First-principles data

O vacancy with added 2 H near the interface of amorphous SiO2 on amorphous InGaZnO4 (model 2), 1.2 Å into the a-InGaZnO4 from interface 1 by HISS (remark: one site in one model; the defect moves or rebonds away from this site; a nearby site is lower; a lower structure may be missing; the passivant doesn't stay bonded at the defect; an unsure charge correction; not checked against measurements) => Eb relative to 2 free H atoms (positive if bound), EF at the VBM of a-InGaZnO4 11.99 eV, E_bind(2 H) referenced to free atoms, positive for binding, at EF = midgap of a-InGaZnO4 8.44 eV